Calculated properties

- WSi (space group P4/nmm), (001) surface, slab: large: RPBE adsorption energy of F by RPBE -1.51 eV
- RuIn2 (space group P4/mmm), (100) slab, slab: large: RPBE adsorption energy of F by RPBE -0.406 eV
- α-MoSi2 (space group I4/mmm), (110) surface, slab: large: RPBE adsorption energy of F by RPBE -0.76 eV
- MgHf4N5 (space group I4/m), (001) slab, slab: large: RPBE adsorption energy of F by RPBE -2.38 eV
- Ti5Sn3O (space group P6_3/mcm), (11-22) slab, slab: large: RPBE adsorption energy of F by RPBE -2.068 eV